DFT results

rutile magnesium difluoride, Cl<sub>i</sub> by DFT-HSE06 (remark: the guest may have taken a host atom's site) => shortest Cl–F separation, defect charge +3 1.75 Å, shortest Cl–F separation, defect charge +2 1.76 Å